{"formula": "Si0.5Ge0.5(100)-(2×1), with one H on each dimer atom, after adsorbing 6.5 O per nm²", "case": "removal of one surface atom as GeO(g), 1.23 nm² cell", "xc": "HSE06//r2SCAN+rVV10", "remark": "not checked against measurements; a rebuilt layer, which a real surface needn't reach; an upper bound; one random arrangement of the alloy", "removal energy at the easiest site found, with any ligands taken from the surface [eV]": 4.24}
{"formula": "HF + Si(OH)3(CH2CH2SiH3) → SiH3(CH2CH3) + SiF(OH)3 (in water)", "case": "undissociated molecules at 1 mol/L in pure water, no explicit solvent", "xc": "ωB97M-V/C-PCM//B3LYP-D4", "remark": "checked against only a few measurements", "ΔG at 25 °C [kJ/mol]": -146.5}